Calculated properties

Crystal & Case & Functional & Remark & Defect effective U parameter centered on charge state +1 [eV] \\
\hline
substitutional silicon defect (Si_C) near the SiO$_2$-on-SiC interface (4H polytype, (1$\bar{1}$00) plane) & 1.9 Å into the 4H-SiC from interface 1, at a site bonded to 4 Si & HSE06 & one site in one model; this method missed its lab check & 0.71 \\